Simulation summary

1. wurtzite GaN (space group P63mc), Al on Ga's site next to Mg on Ga's site, charge 0, spin 1/2, about C1 symmetry, nucleus: Ga with 4 N at 1.91 to 1.96 Å, 1.91 Å from the atom with the most spin, the higher in isotropic coupling's size of 2 such: HSE06 (remark: may not be the lowest state of this charge; not fully relaxed; the cell is far too small for this state; the isotropic part lacks core polarization) principal ⁶⁹Ga hyperfine value (smallest in size) -33.2 MHz, principal ⁶⁹Ga hyperfine value (middle in size) -34.8 MHz, principal ⁶⁹Ga hyperfine value (largest in size) -35.3 MHz